First-principles data

Cu$_{2}$IrS$_{4}$ [No. 74] | r²SCAN | shortest Cu–S distance 2.27 angstrom | shortest Ir–S distance 2.35 angstrom
MgHf$_{2}$Rh$_{2}$ [No. 127] | r²SCAN | shortest Hf–Rh distance 2.71 angstrom | shortest Mg–Rh distance 2.96 angstrom
CaPtInSn [No. 36] | r²SCAN | shortest Pt–Sn distance 2.75 angstrom | shortest Pt–In distance 2.77 angstrom | shortest Ca–Pt distance 3.04 angstrom
Rb4IBr2Cl [Imma] | r²SCAN+rVV10 | shortest Rb–Br distance 3.37 angstrom | shortest Rb–Cl distance 3.39 angstrom | shortest Rb–I distance 3.53 angstrom
SrAg2NpCl8 [P-1] | r²SCAN+rVV10 | shortest Ag–Cl distance 2.48 angstrom | shortest Np–Cl distance 2.58 angstrom | shortest Sr–Cl distance 2.84 angstrom
Y$_{2}$OS [No. 129] | r²SCAN | shortest Y–O distance 2.23 angstrom | shortest Y–S distance 2.71 angstrom
Eu(TeO$_{3}$)I [No. 14] | r²SCAN+rVV10 | shortest Te–O distance 1.88 angstrom | shortest Eu–O distance 2.35 angstrom | shortest Eu–I distance 3.25 angstrom
Ti3WIr2 [P4/mmm] | r²SCAN | shortest Ti–Ir distance 2.67 angstrom | shortest Ti–W distance 2.69 angstrom
Ta6GaAl [R-3] | r²SCAN | distance between nearest tantalum atoms 2.58 angstrom | shortest Ta–Al distance 2.85 angstrom | shortest Ta–Ga distance 2.86 angstrom
Fr2KScBr6 [Fm-3m] | r²SCAN+rVV10 | shortest Sc–Br distance 2.64 angstrom | shortest K–Br distance 3.07 angstrom | shortest Fr–Br distance 4.04 angstrom
BaSnNb$_{2}$O$_{8}$ [No. 12] | r²SCAN | shortest Nb–O distance 1.79 angstrom | shortest Sn–O distance 2.02 angstrom | shortest Ba–O distance 2.77 angstrom
KBi$_{2}$SbO$_{6}$ [No. 146] | r²SCAN | shortest Sb–O distance 1.98 angstrom | shortest Bi–O distance 2.31 angstrom | shortest K–O distance 2.55 angstrom
ZnCr$_{2}$SnO$_{6}$ [No. 146] | r²SCAN+U | shortest Cr–O distance 1.98 angstrom | shortest Zn–O distance 2.01 angstrom | shortest Sn–O distance 2.02 angstrom
Ba$_{4}$SbAsI$_{2}$ [No. 10] | r²SCAN+rVV10 | shortest Ba–As distance 3.28 angstrom | shortest Ba–Sb distance 3.38 angstrom | shortest Ba–I distance 3.66 angstrom
W$_{2}$Co$_{21}$B$_{6}$ [No. 225] | r²SCAN | shortest Co–B distance 2.06 angstrom | distance between nearest cobalt atoms 2.32 angstrom | shortest W–Co distance 2.38 angstrom
B2 TmMg [Pm-3m] | r²SCAN | shortest Tm–Mg distance 3.25 angstrom